DFT-PBEsol gives the band of the antisymmetric Hf-Cl stretch of Cl bonded to Hf (one mode per cell) at the reacting site after the step Sn-O-H* + HfCl4 → Sn-O-HfCl3* + HCl (earlier: SnCl4 binds at O-H and loses Cl as HCl, then H2O replaces the grafted group's Cl with OH, releasing HCl (three times)) on hydroxylated α-cristobalite SiO₂(101) (single silanols, 4.9 OH/nm²) (1.6 nm² supercell) (remark: not checked against measurements; the product may have lower forms; less sure, as it couples to atoms that were held; rough, from few k-points) an IIR per cell (in-plane, x + y) of 83 km/mol.